DFT results

Task: estimate the PBE+D3(BJ) result for ordered ReSe1.5Te0.5 [P3m1, trigonal].
Answer: formation energy -0.01 eV per atom